DFT results

optPBE-vdW predicts that orthorhombic Co₅Ni₃Pt₂ (space group Amm2) has a magnetization M of 1.12 Bohr magnetons per atom.